Calculations on Cr3Si-type Mo3Si (relaxed using the r2SCAN functional) with r2SCAN with spin–orbit coupling yield a ρ₀λ product (constant mean free path approximation) of 9.72 ×10⁻¹⁶ Ω m².

With r2SCAN+rVV10 on r2SCAN geometries, we obtain for a single interstitial Ru atom in a-Ga2O3 (cell average, taking the minimum-energy configuration from each cell) (remark: not checked against measurements; a learned potential made the glass) a transition level (+4/+3) above Ev of 0.60 eV.

With PBE0-D3(BJ)//ωB97X-D3(BJ), we obtain for the gas-phase ligand exchange Pt(MeCp)(CH3)3 + AlH(CH3)2 → PtH(MeCp)(CH3)2 + Al(CH3)3 (remark: not checked against measurements) an enthalpy of the singlet transition state for step 2 of 2 relative to the separated reactants at 298 K of -3.3 kJ/mol.

With ωB97M-V/C-PCM//B3LYP-D4, we obtain for Si–C scission (cluster: SiF3-CH3, model for: low-k OSG, etchant: aq. HF2⁻) (associative pathway, 4 additional explicit waters, etchant concentration 1 mol/L) (remark: this method missed its lab check) a reactant-complex free energy at 25 °C, referenced to the free reactants of 35.2 kJ/mol, a Gibbs free energy of the first transition state (Si-F bond formation) relative to the separated reactants at 25 °C of 37.5 kJ/mol, a relative Gibbs energy of intermediate 1 (adduct, 25 °C, separated reactants = 0) of 3.0 kJ/mol, a Gibbs free energy of TS2 (Si–F bond formation with H transfer) relative to the separated reactants at 25 °C of 29.1 kJ/mol, a ΔG of the second intermediate vs. separated reactants (adduct, 25 °C) of 33.0 kJ/mol and a Gibbs energy of the third transition state relative to the separated reactants (Si-C breaks and 3 H transfers, 25 °C) of 113.1 kJ/mol.

Calculations on an isolated pair of neutral Nb and Au atoms (lowest electronic state found, relative to the separate atoms) with scalar-relativistic r2SCAN (remark: not checked against measurements) yield an energy relative to the separated atoms at R = 0.8 Å of 693.8 eV, an energy relative to the separated atoms at R = 0.9 Å of 416.7 eV, an energy relative to the separated atoms at R = 1 Å of 255.0 eV, an energy relative to the separated atoms at R = 1.1 Å of 158.8 eV, an energy relative to the separated atoms at R = 1.2 Å of 100.1 eV and an energy relative to the separated atoms at R = 1.3 Å of 63.52 eV.

Calculations on one Hf atom on a substrate-free 1H-MoSe2 single layer with an isolated Se vacancy in the upper atomic plane of Se (adsorption minimum, atom coming from beneath the sheet) with r2SCAN+rVV10 (remark: this method missed its lab check) yield a signed height from the midplane of the layer, positive above of -2.91 Å.

Calculations on substitutional bromine (Br_Cu) in Cu (Fm-3m) with r²SCAN yield a defect relaxation volume (216-site supercell) of 12.4 Å³, a shortest defect–Cu distance of 2.64 Å and a net atomic charge of the Br defect atom from Bader analysis of -0.46 e.

Calculations on O_i near the a-Al2O3/a-InGaZnO4 interface (2.3 Å into the amorphous Al2O3 from interface 1, bonded to 1 Al + 1 In + 1 O at charge +1, bonded to 2 Al + 1 In at charge -2) with HSE (remark: one site in one model; a metastable level; the glass itself may hold the carrier; includes a wider rearrangement of the stack; the defect moves or rebonds away from this site; not converged with the cell's size; this method missed its lab check; includes rebonding) yield an offset ΔQ of the potential energy minima in the configuration coordinate diagram, 0/-1 of 5.8 amu^½ Å.

Calculations on a Sb atom (bonded to 3 N) of gaseous tris(dimethylamido)antimony (Sb(NMe2)3) (isolated molecular species) with RPBE ΔSCF on r2SCAN+rVV10 geometries (remark: its lab check passed, but lacked some of these elements) yield a Sb 3d5/2 XPS peak shift in binding energy, referenced to Sb with 3 bonded H neighbours in SbH3 vapour of -0.90 eV.

Calculations on one Cr atom on free-standing monolayer InSe with one Se vacancy in the upper face with rev-vdW-DF2 on r2SCAN+rVV10 geometries (remark: the same calculation in r2SCAN+rVV10 missed its lab check) yield a maximum binding energy over all sites, relative to the free atom (positive = bound) of 2.94 eV, a ΔETS for atom permeation, referenced to the gas-phase atom of -1.40 eV, a ΔE at the most stable site, relative to an adatom on the defect-free sheet of -1.34 eV and an energy relative to an adatom on the pristine sheet at the transition state for passing through of 0.20 eV.

Calculations on the gas-phase dissociation Ru(allyl)I(CO)3⁻ (rearranged) → Ru(allyl)(CO)3⁻ + I with ωB97M-V//ωB97X-D3(BJ) (remark: not checked against measurements) yield a ΔE of dissociation at 0 K of 1.66 eV.

Calculations on the P–Y pair (neutral atoms, isolated) (ΔE = E_pair − ΣE_atom, lowest electronic state identified) with scalar-relativistic Hartree-Fock (remark: not checked against measurements) yield an energy relative to the separated atoms at R = 0.5 Å of 1162.0 eV, an energy relative to the separated atoms at R = 0.6 Å of 657.0 eV, an energy relative to the separated atoms at R = 0.7 Å of 407.4 eV, an energy relative to the separated atoms at R = 0.8 Å of 270.2 eV, an energy relative to the separated atoms at R = 0.9 Å of 181.9 eV and an energy relative to the separated atoms at R = 1 Å of 121.7 eV.

Calculations on a free-standing 2.23 nm thick (110) film of NiAl (Pm-3m) (11 atomic layers, 300 K, current along [001]) with r²SCAN (remark: not checked against measurements) yield a ballistic electrical conductance per unit width with a rigid -0.2 eV shift of the Fermi level of 26.6 G₀/nm, a ballistic electrical conductance per unit width with a rigid -0.1 eV shift of the Fermi level of 26.7 G₀/nm, a ballistic electrical conductance per unit width with a rigid +0.1 eV shift of the Fermi level of 27.2 G₀/nm and a ballistic electrical conductance per unit width with a rigid +0.2 eV shift of the Fermi level of 26.0 G₀/nm.

Calculations on the reaction PH2I(g) + e⁻ → PH2⁻(g) + I(g) with PBE0-D3(BJ)//ωB97X-D3(BJ) (remark: not checked against measurements) yield a thermodynamic threshold energy at 0 K of 1.03 eV.

Calculations on a Mg atom (in C5H5Mg; bonded to 2 C, and to 3 N of the surface) of the adsorbed product of the step N-H* + MgCp2 → N-Mg(C5H5)* + CpH on β-Si3N4(0001) with 6.0 NH2 and 6.0 NH per nm² (coverage 0.67 per nm²) with r2SCAN ΔSCF on r2SCAN+rVV10 geometries (remark: not checked against measurements; the product may have lower forms) yield a core-level Mg 2p3/2 binding-energy shift (relative to Mg bonded to 10 C in gaseous MgCp2) of -2.65 eV, an initial-state part of the Mg 2p3/2 shift (relative to Mg bonded to 10 C in gaseous MgCp2) of -1.49 eV and a final-state (screening) part of the Mg 2p3/2 shift (relative to Mg bonded to 10 C in gaseous MgCp2) of -1.16 eV.

Calculations on a C atom (bonded to 2 O and C) of intact adsorbed tBuCOOH on Ru(0001) surface with a 1/4 ML p(2×2) oxygen adlayer in hcp hollow sites (surface coverage 0.99 nm⁻²) with PBEsol ΔSCF on r2SCAN+rVV10 geometries (remark: not checked against measurements) yield a core-level C 1s binding-energy shift (relative to C bonded to 2 O and C in gaseous tBuCOOH, after adding the adsorbate-free surface's work function) of -1.85 eV.